Calculations on a 2D sheet of Al6Te5Se with DFT (r2SCAN) yield a mixing enthalpy ΔH_mix with respect to AlTe and AlSe in the same 2D structure of 5.251 meV/atom.
Calculations on a sheet of Al6TeSe5 with PET-MAD-S 1.6 (machine-learned potential) yield a mixing enthalpy ΔH_mix with respect to AlTe and AlSe in the same 2D structure of 7.273 meV/atom.